First-principles data

At the r2SCAN+D3(BJ) level, gold difluoride [Immm, #71] (remark: doubtful) shows a lattice parameter b of 4.810 Å and a c of 5.671 Å. According to HSE06+D3, ZrTiCl₄Br₄ [P2, #3] (1/1 superlattice) (remark: doubtful: two programs disagree under rev-vdW-DF2) has a lattice parameter b of 8.020 Å.